rev-vdW-DF2 predicts that the band of the antisymmetric B-H stretch of BH2 bonded to Ge and Si (one mode per cell) at the reacting site after the step B2H6(g) → BH3* + BH3(g) (at the two atoms of one dimer (bare Si and bare Ge)) on otherwise H-covered Si(001)-2×1 (2.4 nm² cell) (remark: not checked against measurements; the product may have lower forms) has an infrared intensity (per cell, field normal to the surface) of 0.0 km/mol.

r²SCAN+rVV10 predicts that the band of the antisymmetric Si-H stretch of SiH2 bonded to I and O (one mode per cell) at the reacting site before the step O-SiH2I* + H2O → O-SiH2(OH)* + HI (earlier: SiH2I2 binds at O-H and loses I as HI) on OH-terminated α-cristobalite SiO2(101) with 4.9 single Si-OH groups per nm² (in-plane cell area of 1.6 nm²) (remark: not checked against measurements) has an infrared intensity (per cell, field normal to the surface) of 11 km/mol.